{"compound": "GaAs", "system": "nearest-neighbor Zn_Ga–V_As pair, spin state with total moment 0 μB for defect charge 0 and 1 μB for defect charge -1, metastable form of the defect at charge 0", "method": "HSE06 hybrid DFT", "remark": "one charge is never the lowest (negative U); such energies were too low in their lab check", "vertical excitation energy from the defect level to the CBM, initial charge state -1 [eV]": 0.64, "vertical transition energy for radiative hole capture, initial charge state -1 [eV]": 0.71}
{"compound": "rutile SnO₂", "system": "C_O defect, total magnetization 0 μB (charge +4) and 1 μB (charge +3), defect in a metastable atomic configuration at charges +4 and +3", "method": "DD-r2SCAN", "remark": "it has rearranged away from the named sites; one charge is never the lowest (negative U); the same atoms are lower as another defect; an unsure charge correction; such values missed their lab check", "vertical excitation energy from the defect level to the CBM, initial charge state +3 [eV]": 3.02, "vertical transition energy for radiative hole capture, initial charge state +3 [eV]": 0.97}
{"compound": "monoclinic HfO₂", "space_group": "P2₁/c", "system": "nearest-neighbor Sc_Hf–V_O pair, O site with 4 Hf ligands, mean bond length 2.20 Å, net spin moment 0 μB when the charge is -1 and 1 μB when it is -2", "method": "HSE06 hybrid DFT", "remark": "the pair isn't bound at some charges; such energies were too low in their lab check", "vertical excitation energy from the defect level to the CBM, initial charge state -2 [eV]": 0.89}
{"compound": "InGaZnO4", "space_group": "P2/m", "system": "W on In's site next to interstitial F, with its cations ordered, on the In site with 6 O neighbours at a mean 2.19 Å, net spin 0 μB at charge +2 and 1 μB at charge +1, in a metastable form at charge +1", "method": "r2SCAN meta-GGA", "remark": "such energies were too low in their lab check", "vertical excitation energy from the defect level to the CBM, initial charge state +1 [eV]": 1.19, "vertical transition energy for radiative hole capture, initial charge state +1 [eV]": 0.60}
{"compound": "β-Ga₂O₃", "space_group": "C2/m", "system": "Be_Ga defect, Ga site with 4 O ligands, mean bond length 1.84 Å, net spin moment 2 μB when the charge is +1 and 1 μB when it is 0", "method": "r2SCAN meta-GGA", "remark": "the same atoms are lower as another defect; one charge would lose its carrier to a band; the host also self-traps holes; such energies were too low in their lab check", "vertical photoionization energy for hole emission from charge state +1 [eV]": 0.63}
{"compound": "alpha-Al₂O₃", "system": "Cuᵢ defect, total spin moment of 0 μB in the +1 charge state and 1 μB in the 0 charge state", "method": "HSE06 hybrid DFT", "remark": "one charge is never the lowest (negative U); such energies were too low in their lab check", "vertical excitation energy from the defect level to the CBM, initial charge state 0 [eV]": 2.38, "vertical transition energy for radiative hole capture, initial charge state 0 [eV]": 5.74}
{"compound": "monoclinic ZrO₂", "space_group": "P2₁/c", "system": "Zn_Zr defect, total spin moment of 1 μB in the -1 charge state and 0 μB in the -2 charge state", "method": "r2SCAN meta-GGA", "remark": "one charge is never the lowest (negative U); the host also self-traps holes; such energies were too low in their lab check", "vertical photoionization energy for hole emission from charge state -1 [eV]": 1.51}
{"compound": "bixbyite In₂O₃", "space_group": "Ia3̄", "system": "nearest-neighbor Sn_In–V_O pair, In site with 6 O ligands, mean bond length 2.19 Å, net spin moment 1 μB when the charge is +2 and 0 μB when it is +1", "method": "r2SCAN meta-GGA", "remark": "one charge is never the lowest (negative U); the pair isn't bound at some charges; such energies were too low in their lab check", "vertical excitation energy from the defect level to the CBM, initial charge state +1 [eV]": 1.08}
{"compound": "cubic Y₂O₃", "space_group": "Ia3̄", "system": "F_O defect, total spin moment of 0 μB in the +1 charge state and 1 μB in the 0 charge state", "method": "HSE06 hybrid DFT", "remark": "such energies were too low in their lab check", "vertical excitation energy from the defect level to the CBM, initial charge state 0 [eV]": 1.96}
{"compound": "sinoite (Si₂N₂O)", "system": "Bi_Si defect, spin state with total moment 1 μB for defect charge -2 and 0 μB for defect charge -3, metastable form of the defect at charge -2", "method": "DD-r2SCAN", "remark": "it has rearranged away from the named sites; one charge is never the lowest (negative U); the same atoms are lower as another defect; such values missed their lab check", "vertical excitation energy from the defect level to the CBM, initial charge state -3 [eV]": 2.95, "vertical transition energy for radiative hole capture, initial charge state -3 [eV]": 5.10}
{"compound": "GaN", "system": "nearest-neighbor Li_Ga–Fᵢ pair, total spin moment of 1 μB in the -2 charge state and 0 μB in the -3 charge state", "method": "DD-r2SCAN", "remark": "the pair isn't bound at some charges; such values missed their lab check", "vertical excitation energy from the defect level to the CBM, initial charge state -3 [eV]": 2.07, "vertical transition energy for radiative hole capture, initial charge state -3 [eV]": 1.63}
{"compound": "diamond cubic Si", "space_group": "Fd-3m", "system": "Se on Si's site next to interstitial Cl, net spin 0 μB at charge +1 and 1 μB at charge 0", "method": "r2SCAN meta-GGA", "remark": "it has rearranged away from the named sites; depends on the cell's size; such energies were too low in their lab check", "vertical excitation energy from the defect level to the CBM, initial charge state 0 [eV]": 0.06, "vertical transition energy for radiative hole capture, initial charge state 0 [eV]": 0.71, "vertical photoionization energy for hole emission from charge state +1 [eV]": 0.74}